DFT results

A Ga atom (bonded to 4 O at 1.80 to 1.90 Å) in In-Ga-Zn oxide (amorphous, 2:1:2 metal atomic ratio) (quenched structure 3, no defects) was studied in r2SCAN with semicore states (remark: such values missed their lab check; a learned potential made the glass), where its C_Q(⁷¹Ga) equals 21.4 MHz.